{"formula": "CoNi2Ag3", "sg": "Cm", "xc": "DFT-LDA", "calculated energy band gap [eV]": 0.00}